Simulation summary

MoF6 adsorbed on Mo(321) precovered with 7.2 CO per nm², 1.11 nm² cell / r²SCAN+rVV10//rev-vdW-DF2 (remark: the same calculation in rev-vdW-DF2 missed its lab check on clean surfaces; the layer rearranges into a higher form than its reference, and a lower one may exist; an adsorbed state may be short-lived) / Ead (negative = bound): -2.57 eV
(CH3)3CNH2 adsorbed on Ru(0001) precovered with 11.8 F per nm², 1.02 nm² cell / RPBE//rev-vdW-DF2 (remark: the same calculation in rev-vdW-DF2 missed its lab check on clean surfaces) / Ead (negative = bound): -0.54 eV / adsorption energy difference from the bare surface (positive if weaker): -0.23 eV